DFT results

| Compound | Symmetry | System | Theory | Result |
|---|---|---|---|---|
| Zn₂Ge₂AsP₃ | C2 | - | DFT-PBE | average nearest-neighbor distance around P (CN = 4) 2.376 Å; average nearest-neighbor distance around As (CN = 4) 2.462 Å |
| rammelsbergite (NiAs₂) | Pnnm | Co_Ni center, 1 in 8 | DFT-r2SCAN | substitution energy -0.05 eV |